DFT results

According to r²SCAN, a (001)-oriented film of CdHfF6 (thickness ~8 Å, Cl replacing the outermost F atoms) has an IP of 8.70 eV.
According to HISS, the (11-20) facet of rhombohedral MgTi3O6 (space group #148) (5.2 Å slab) has an IP of 5.32 eV.
At the DFT-LDA level, the (11-20) facet of trigonal In3AlAs2Sb2 (space group #156) (8.8 Å slab) shows an IP of 5.03 eV.
At the GGA-PBEsol level, the (100) facet of tetragonal FrNa2AsS4 (space group #121) (10.8 Å slab) shows an IP of 5.55 eV.
According to PBEsol+D3(BJ), the (100) facet of tetragonal Cs2MgSnTe4 (space group #121) (13.6 Å slab) has an IP of 5.23 eV.
At the rev-vdW-DF2 level, an ultrathin sheet of rhombohedral InSbGeTe4 (space group #160) (1-layer) (remark: doubtful) shows an IP of 5.45 eV.
According to DFT-LDA, the (001) facet of monoclinic CdGeO3 (space group #15) (10.5 Å slab) has an IP of 6.81 eV.
At the HSEsol level, a (100)-oriented film of BiAlO3 (≈8-Å-thick layer with the outermost Bi substituted by Y, indices in the ordered crystal's lattice basis) shows an IP of 6.70 eV.